## As1 Cd1 Hg1 I3 Zn1 in Pm, No. 6
r2SCAN meta-GGA results
density ρ: 5.410 g/cm^3
mean distance to the closest neighbouring atom: 2.600 Å
lattice constant a: 7.407 Å
unit cell dimension b: 4.546 Å
cell length c: 7.603 Å
conventional unit cell angle β: 90.40 deg